DFT results

With r2SCAN, we obtain for Zr8Ni3Ge (P422) a lowest ω_opt(Γ) (< 0 if imaginary) of 68.90 1/cm.